Q: What does r²SCAN give for Pd<sub>4</sub>PtInGe (P4/mmm, tetragonal)?
A: The formation enthalpy is -0.50 eV/atom.

Task: estimate the r²SCAN result for Sc2NiAg (P4/mmm).
Answer: formation enthalpy -0.30 eV/atom

Task: estimate the r²SCAN result for ErRuSi (Pnma, orthorhombic).
Answer: formation enthalpy -0.92 eV/atom

Task: estimate the r²SCAN result for ScZr<sub>4</sub>Ru<sub>5</sub> (P4/mmm, tetragonal).
Answer: formation enthalpy -0.73 eV/atom

Task: estimate the r2SCAN+rVV10 result for Ca2AcPaSb4 (P2/m).
Answer: formation enthalpy -1.09 eV/atom

Q: What does r2SCAN+rVV10 give for Rb<sub>3</sub>AgHg<sub>2</sub>Cl<sub>8</sub> (P-3m1, trigonal)?
A: The formation enthalpy is -1.42 eV/atom.

Q: What does r²SCAN give for Ti<sub>2</sub>TaMo<sub>2</sub> (R-3m, rhombohedral)?
A: The formation enthalpy is -0.14 eV/atom.

Q: What does r²SCAN give for MgZr<sub>2</sub>In<sub>3</sub> (Cmmm, orthorhombic)?
A: The formation enthalpy is -0.40 eV/atom.

Task: estimate the r²SCAN result for MgCo2Al3 (P4/mmm).
Answer: formation enthalpy -0.32 eV/atom

Task: estimate the r²SCAN result for YCrAl<sub>11</sub> (C2/m, monoclinic).
Answer: formation enthalpy -0.16 eV/atom

Task: estimate the r²SCAN result for MgHf<sub>8</sub> (I4/mmm, tetragonal).
Answer: formation enthalpy 0.07 eV/atom

Task: estimate the r²SCAN result for Pd<sub>12</sub>Ag<sub>3</sub>Al (P4/mmm, tetragonal).
Answer: formation enthalpy -0.18 eV/atom

Q: What does r2SCAN+rVV10 give for Sn<sub>2</sub>TeS<sub>6</sub> (P-31m, trigonal)?
A: The formation enthalpy is -0.31 eV/atom.

Q: What does r2SCAN+rVV10 give for TlIn2Br3 (P21/m)?
A: The formation enthalpy is -0.81 eV/atom.

Task: estimate the r2SCAN+U result for Na2ZnCoF6 (P21/c).
Answer: formation enthalpy -2.71 eV/atom

Task: estimate the r2SCAN+rVV10 result for KNpCl<sub>6</sub> (R-3, rhombohedral).
Answer: formation enthalpy -2.00 eV/atom